RPBE//rev-vdW-DF2 predicts that the surface step H2* + Cl* → HCl* + H* on an Ru(0001) slab carrying 6.9 preadsorbed Cl atoms per nm² (A = 1.02 nm²) (remark: not checked against measurements; an adsorbed state may be short-lived) has a surface reaction energy ΔE, each adsorbate in its own cell of -0.22 eV.

r2SCAN+rVV10//rev-vdW-DF2 gives the reaction MoCl4* + SiH3* → MoCl3* + SiH3Cl* on Mo(111) (remark: this method puts whole depositions too far uphill) a surface reaction energy ΔE, each adsorbate in its own cell of 0.08 eV.